aqueous [Mn(NH3)4(H2O)2]³⁺, octahedral, quintet | ωB97M-V/SMD//B3LYP-D4 with no outer waters | ε_HOMO -11.078 eV | E_LUMO (possibly a diffuse state) -1.785 eV | solvation free energy (continuum model) -1847.3 kJ mol⁻¹ | molecular dipole moment referenced to the center of mass 1.39 D
gaseous Ca(C14H23)2(thf) (C14H23 has SMILES CC(C)c1cc(C(C)C)c(C(C)C)[cH-]1), from the crystal with space group C2/c, 2 formula units per primitive cell, hypothetical packing copied from the Sr analogue | rev-vdW-DF2 | dipole moment magnitude 5.73 D | mean r(Ca–O) 2.449 Å | mean r(Ca–C) 2.675 Å
atomic O overlayer on the mixed Sc/Si termination of ScSi(010) (axis convention c < a < b), 1.16 nm² surface supercell | optB88-vdW//rev-vdW-DF2 (remark: not checked against measurements; the surface itself rearranges) | adsorbate formation energy averaged over the layer, 13.8 nm⁻², with the chemical potential set by O2(g) -4.45 eV
an isolated pair of neutral S and Cl atoms, lowest electronic state found, relative to the separate atoms | scalar-relativistic r2SCAN (remark: not checked against measurements) | interatomic potential at 1 Å 74.69 eV | interatomic potential at 1.1 Å 45.66 eV | interatomic potential at 1.2 Å 26.73 eV | interatomic potential at 1.3 Å 14.71 eV | interatomic potential at 1.4 Å 7.180 eV | interatomic potential at 1.5 Å 2.548 eV
the reaction Al(CH3CH(CH2)CH3)(N(CH3)2)* → Al(CH3CH(CH2)CH3)* + N(CH3)2* on Al-terminated Al3Ta(110) | harmonic transition-state theory on rev-vdW-DF2 (remark: this method missed its lab check on barriers) | base-10 logarithm of the forward reaction rate constant in s⁻¹ at 200 °C 3.0 | base-10 logarithm of the forward reaction rate constant in s⁻¹ at 300 °C 4.8 | base-10 logarithm of the forward reaction rate constant in s⁻¹ at 400 °C 6.1 | log10 of the reverse reaction rate per site in s⁻¹ at unit coverages and 300 °C 9.1
gas-phase fragmentation reaction [Ga(CF3)2]⁺ → [CF3]⁺ + Ga(CF3) | ωB97M-V//ωB97X-D3(BJ) (remark: not checked against measurements) | D(0 K) 2.07 eV
homogeneous gas reaction in which IrF6 and AlI3 swap ligands to yield IrF5I and AlFI2 | r2SCAN-D4//ωB97X-D3(BJ) (remark: not checked against measurements; strong spin-orbit coupling is left out) | enthalpy change from reactants to products at 298 K -102.1 kJ mol⁻¹
gas-phase dissociative ionization e⁻ + Ta(NtBu) → Ta⁺ + NtBu + 2 e⁻ | CCSD(T)//ωB97X-D3(BJ) (remark: not checked against measurements; a large triples correction; an atom's spin-orbit lowering may be too small) | 0 K thermochemical limit for the reaction 13.55 eV